Formula & Symmetry & Case & Method & Remark & Result \\
\hline
Cl at the Σ9 (221)[1-10] symmetric tilt grain boundary in bcc Mo & - & substituting for Mo 1.6 Å from the boundary plane, one solute atom per 0.89 nm² & DFT (r2SCAN) & this method missed its lab check; the solute relaxes over 1 Å off that site & E$_{seg}$ vs. substitutional solute in bulk Mo (E$_{seg}$ < 0: segregation favored) -2.17 eV \\
SiO$_{2}$(101) (α-cristobalite, 4.9 single silanols/nm²) & - & band of the Si-O stretch of O bonded to Hf and Si (mixed with the Hf-O stretch of O bonded to Hf and Si; one mode per cell) at the reacting site after the step Hf-O-H* + HfCl4 → Hf-O-HfCl3* + HCl (earlier: HfCl4 binds at O-H and loses Cl as HCl, then H2O replaces the grafted group's Cl with OH, releasing HCl (three times)), 1.6 nm² cell & DFT-PBEsol & such values missed their lab check in r2SCAN+rVV10; the product may have lower forms & harmonic frequency 1013 cm^-1 \\
Hf$_{3}$Si$_{2}$ & P4/mbm & r2SCAN structure & hybrid DFT (HSE06) & - & ballistic-limit conductance per cross-sectional area, current crossing the (001) plane 0.561 ×10¹⁵ S/m²; ballistic-limit conductance per cross-sectional area, current crossing the (100) plane 0.422 ×10¹⁵ S/m²; ballistic-limit conductance per cross-sectional area, current crossing the (110) plane 0.405 ×10¹⁵ S/m²; ballistic-limit conductance per cross-sectional area, current crossing the (101) plane 0.527 ×10¹⁵ S/m²; ballistic-limit conductance per cross-sectional area, current crossing the (111) plane 0.513 ×10¹⁵ S/m² \\
RuAl (ruthenium aluminide) & Pm$\bar{3}$m & interstitial O diffusion, under 1 bar each of H2O and H2, as if the solution stayed dilute and no compound formed & RPBE + harmonic transition-state theory on rescaled r²SCAN geometries and vibrations & not checked against measurements & base-10 logarithm of the permeability in atoms per meter per second at 100 °C -23.8; base-10 logarithm of the permeability in atoms per meter per second at 400 °C -4.0; base-10 logarithm of the permeability in atoms per meter per second at 800 °C 5.4 \\
clean Co(0001) & - & C atom (bonded to F and 2 C, and to Co of the surface) of intact adsorbed hexafluorobutadiene, coverage 1.19 per nm² & PBEsol ΔSCF on r²SCAN+rVV10 geometries & its lab check passed, but had no case like this & C 1s core-level binding energy relative to E$_{F}$ (calibrated against one experimental peak) 286.27 eV \\
extra Ru atom in organosilicate glass (SiCOH) with CH$_{2}$ as a quarter of its bridges & - & charge -1, mean over cells' lowest sites & DFT (r2SCAN) & the glass is a bond-switching model & Bader charge on the Ru atom 0.17 e; total magnetic moment 1 μB \\
YCl$_{2}$(PH$_{3}$) + Cl channel of gas-phase YCl$_{3}$(PH$_{3}$) dissociation & - & - & ωB97M-V//ωB97X-D3(BJ) & not checked against measurements & bond dissociation energy at 0 K 5.76 eV \\
SrHfO$_{3}$ with the perovskite structure & - & (001) film at -1% biaxial strain, space group P21/m, pseudocubic axes a ≤ b & PBEsol on r²SCAN+rVV10 geometries & not checked against measurements & mean Born effective charge Z*$_{aa}$ of Sr 2.51 e; average Z*$_{bb}$(Sr) 2.46 e; mean Z*$_{cc}$(Sr) 2.56 e; mean Born effective charge Z*$_{aa}$ of Hf 5.74 e; average Z*$_{bb}$(Hf) 5.75 e; mean Z*$_{cc}$(Hf) 5.66 e \\
WCl$_{5}$ adsorption on isolated single-layer h-BN without a substrate & - & coverage 0.74 per nm², intact & r²SCAN+rVV10 & - & adsorbate net charge from Bader analysis -0.03 e; VL shift upon adsorption -0.38 eV; absolute value of the Hirshfeld magnetic moment on the adsorbate 0.99 μB \\
clean α-Al$_{2}$O$_{3}$(0001) & - & C atom (bonded to 2 H, C and Al; C-C 1.54 Å, C-Al 2.00 Å) of intact adsorbed AlEt3, coverage 0.73 per nm² & r²SCAN+rVV10 & at best metastable, as a reacted form is lower & shortest C-H bond distance 1.09 Å; longest C–H bond length 1.10 Å; vertical offset Δz from the highest non-H atom of the pre-adsorption surface 2.5 Å \\
aqueous-phase ligand substitution [Cd(H$_{2}$O)$_{7}$]²⁺ + C$_{2}$O$_{4}$²⁻ → [Cd(C$_{2}$O$_{4}$)(H$_{2}$O)$_{4}$] + 3 H$_{2}$O & - & ligand, in any protonation state: oxalate & LC-ωPBE-D3(BJ)/SMD//B3LYP-D4 with no outer waters & the same calculation in ωB97M-V/SMD missed its lab check; the method's mean absolute error on like measurements is 8.8 log units & log stability constant (log₁₀ K) at 25 °C 13.6 \\
interstitial O$_{2}$ molecule in amorphous In-Ga-Zn oxide (In:Ga:Zn = 3:2:1) & - & at a site beside a void where it rests at charge 0 as a triplet O2 molecule, with O bonded to no metal, and O bonded to no metal & hybrid DFT (HSE06) & a learned potential made the glass; not checked against measurements, and a related check on crystals missed; one site in one model & (0/−) CTL below the CBM -0.22 eV \\